First-principles data

crystal; symmetry; case; functional; remark; result
a-HfO2 (6.7 OH/nm²); -; "surface O atom (bonded to 2 Hf, and to Hf of the adsorbate; 1.4 Å below the adsorbate-free surface's top heavy atom) beside the adsorbed product of the step O-Hf(NEtMe)3* + H2O → O-Hf(NEtMe)2(OH)* + HNEtMe (earlier: Hf(NEtMe)4 binds at O-H and loses NEtMe as HNEtMe), areal coverage of 0.84 per square nanometer"; PBEsol ΔSCF on r2SCAN+rVV10 geometries; "its lab check passed, but had no case like this; one small patch, and a learned potential made the glass; the product may have lower forms"; "E_B(O 1s) (adsorbate-free surface E_vac = 0, calibrated to one experimental line) 534.58 eV; binding energy offset of the oxygen 1s photoemission peak from the substrate's own peak 0.07 eV"
zincblende gallium monoarsenide; F-43m; substitutional Pd impurity at the Ga site, M_tot = 2 μ_B at q = +1, M_tot = 3 μ_B at q = 0; HISS + one-dimensional multiphonon theory with HSE06 coupling; "the spin is unsure; such values missed their lab check badly, and real capture can be far faster"; direct multiphonon-emission cross section for valence-band hole capture at room temperature, q = 0 3.2e-14 cm²
yttrium adatom on iron (100); -; -; RPBE; -; place-exchange energy with a surface atom -0.403 eV
bare α-quartz SiO2(0001) reconstructed with surface Si-O-Si bridges; -; band of the symmetric C-H stretch of CH3 bonded to N (2 modes per cell) at the reacting site after the step SiMe3(NMe2) → SiMe3* + NMe2*, 1.4 nm² supercell; rev-vdW-DF2; "not checked against measurements; the product may have lower forms"; infrared intensity per cell for polarization perpendicular to the surface 39 km/mol
monoclinic zirconium(IV) oxide; -; substitutional Ta impurity at the Zr site, charge 0, spin 1/2, about C1 symmetry, nucleus: O with 3 Zr at 2.17 to 2.25 Å and 1 Ta at 2.23 Å, 2.23 Å from the atom with the most spin; r2SCAN on HSE06 geometries; -; "¹⁷O quadrupole coupling constant -1.41 MHz; site spin magnetisation (Voronoi-cell integration) 0.025 electrons"
Ru(0001) with one fcc-bound H atom per top-layer Ru atom; -; "N atom (in C10H31N5Ta, which has no bond to the surface; bonded to 2 C and Ta; N-C 1.45 Å, N-Ta 1.99 Å; one of 3 alike) of reacted Ta(NMe2)5 (turned into C10H31N5Ta (with H from the slab, with no bond to the surface)), areal coverage of 0.99 per square nanometer"; PBEsol ΔSCF on r2SCAN+rVV10 geometries; "not checked against measurements; other products may be lower; the hole is probably overscreened in this small cell; a charge-transfer final state, so the main line may lie higher"; core-level N 1s binding-energy shift (relative to N bonded to 2 C and Ta in gaseous Ta(NMe2)5, a mean over 5 such atoms, after adding the adsorbate-free surface's work function) 2.03 eV
amorphous oxide of Ga and Zn in the atomic ratio 2:1; -; "Ga atom (bonded to 4 O; 3.49 Å from the defect) at an O vacancy holding one H (charge -1; as H on metal; the missing O was bonded to 2 Ga and 2 Zn; nearest metals Ga at 1.8 Å, Zn at 2.1 Å, Zn at 2.1 Å, Ga at 2.4 Å and Ga at 3.3 Å)"; r2SCAN meta-GGA; "not checked against measurements; a learned potential made the glass; metals trap two of the electrons; includes a lasting rearrangement of the glass; without the cell's charged background, about 0.2 eV higher per unit of positive charge; with the core hole its sign may differ"; "Ga 1s binding energy shift in the initial-state approximation, relative to the Ga mean in the pristine film -0.11 eV; initial-state Ga 1s core-level binding energy shift relative to the same atom in the defect-free structure -0.15 eV"
4H-SiC (11-20), clean; -; "surface C atom (bonded to 3 Si, and to Si of the adsorbate; level with the adsorbate-free surface's top heavy atom) beside reacted SiH2Cl2 (split into ClH2Si (on C and Si) and Cl (on Si)), areal coverage of 0.93 per square nanometer"; HSE06 ΔSCF on r2SCAN+rVV10 geometries; "its lab check passed, but had no case like this; other products may be lower"; "E_B(C 1s) (adsorbate-free surface E_vac = 0, calibrated to one experimental line) 288.94 eV; binding energy offset of the carbon 1s photoemission peak from the substrate's own peak 1.04 eV"
α-Al2O3(0001) fluorinated with 15.3 bridging F per nm²; -; recoil ejection of O from the surface, 1.37 nm² cell at 0 K, O with 4 O-Al bonds to the surface lying 2.07 Å below the highest atom, kick at 25° from the outward normal and a random open azimuth; r2SCAN+rVV10 on r2SCAN geometries; not checked against measurements; unrelaxed binding energy of O (cost of removal as a neutral atom, all atoms fixed) 10.53 eV
aluminium antimonide (AlSb); F-43m; substitutional Rh impurity at the Al site, μ_i = μ_i(pure element) for every species; HSE06 hybrid DFT; "a hybrid suits this metal reservoir poorly; not checked against measurements"; "ΔH_f (E_F = E_VBM + E_g/2) 1.61 eV; favored charge state for the Fermi level at the gap center -1 e; defect formation energy at the valence band maximum (q = +1) 1.33 eV; defect formation energy at the valence band maximum (q = 0) 1.70 eV; defect formation energy at the valence band maximum (q = -1) 2.49 eV; defect formation energy at the valence band maximum (q = -2) 3.73 eV"
a shorted capacitor of polar (Pca21) Hf0.5Zr0.5O2 (001) between O-ended RuO2(100) electrodes; -; 8 cation planes thick, ordered alloy, rutile RuO2 strained to fit the film, abrupt single-domain model, polarization counted from cubic fluorite, with 1 O added for each outermost cation at its top interface, polarized away from the top interface; HSE06 band edges on the r2SCAN+rVV10 line-up; "this method missed its lab check; sensitive to spin"; "electron injection barrier at the electrode from which the polarization points away 4.36 eV; electron Schottky barrier height with polarization pointing toward the interface 2.51 eV; p-type SBH (polarization away from the interface) 1.41 eV; hole injection barrier at the electrode to which the polarization points 3.26 eV"
B1 magnesium monoxide; -; substitutional Ga impurity at the Mg site neighboring a substitutional Sc impurity at the Mg site, charge +1, spin 1/2, about C2v symmetry, nucleus: Mg with 6 O at 2.08 to 2.11 Å, 4.13 Å from the atom with the most spin, mean of 2 alike; HSE06 hybrid DFT; this charge is never the stable one; "²⁵Mg quadrupolar coupling constant C_Q 0.62 MHz; site spin magnetisation (Voronoi-cell integration) 0.007 electrons; N_s↑ − N_s↓ in the atom's PAW sphere 0.002 electrons; spin-up minus spin-down p occupation in the atom's PAW sphere 0.001 electrons"
Ga DB (3 N back-bonds) with Ge on the Ga site, SiO2 on polar GaN, near-interface; -; at a depth of 0.6 Å in GaN, measured from interface 1 between its Ga face (0001) and SiO2; r2SCAN meta-GGA; "one site in one model; the defect moves or rebonds away from this site; the same calculation in HSE06 missed its lab check"; trap energy E_T − E_V for the +2/+1 transition, with respect to the GaN valence band 0.57 eV
wurtzite aluminium nitride; P63mc; substitutional C impurity at the N site neighboring a substitutional Ca impurity at the Al site, charge -1, spin 1/2, about C3v symmetry, nucleus: N with 3 Al at 1.82 to 1.84 Å and 1 Ca at 2.19 Å, 3.59 Å from the atom with the most spin, mean of 3 alike; DD-PBE0 on HSE06 geometries; -; "¹⁴N Fermi contact hyperfine constant 0.44 MHz; nitrogen-14 anisotropic hyperfine parameter (A∥ − a)/2 0.31 MHz; C_Q(¹⁴N) -1.19 MHz; site spin magnetisation (Voronoi-cell integration) 0.004 electrons"
a-Ga2O3; -; "O atom (bonded to 2 Ga; to 3 Ga without the defect; 2.88 Å from the defect) at an O vacancy holding one H (charge -1; as H on metal; the missing O was bonded to 3 Ga; nearest metals Ga at 1.5 Å, Ga at 1.8 Å, Ga at 2.2 Å, Ga at 3.3 Å and Ga at 3.4 Å)"; LAK on r2SCAN geometries; "such values missed their lab check; a learned potential made the glass; metals trap two of the electrons"; ¹⁷O QCC (C_Q) 5.38 MHz
amorphous oxide of In and Zn in the atomic ratio 1:5; -; O atom (neighbours Zn at 1.89 Å (which has 4 O), Zn at 1.97 Å (4 O), Zn at 1.98 Å (4 O), Zn at 2.05 Å (4 O)), non-defective cell, melt-quench realization 5, spectrum broadened by 1 eV, photon energies calibrated using the experimental ZnO peak; r2SCAN with half a core hole; "such values missed their lab check; a learned potential made the glass"; "photon energy at which the O K-edge absorption cross section first reaches 0.25 Mb 532.03 eV; centre of gravity of the oxygen K-edge X-ray absorption spectrum over 528–548 eV 538.83 eV; energy of the 1st of 2 peaks in the oxygen K-edge X-ray absorption spectrum 534.8 eV; O K-edge XAS peak position (peak 2 of 2) 536.6 eV"